With GGA-PBE, we obtain for rhombohedral ordered Sn₀.₃₇₅Si₀.₆₂₅ (R3m) ((0001) in-plane biaxial strain of +2%) (remark: doubtful) a N(E) within ~0.2 eV of E_F of 0.033 states/eV per atom.
Calculations on tetragonal Ca₂SnPCl₃ (P4/mmm) with rev-vdW-DF2 yield an atomic volume of 26.6 Å3/atom.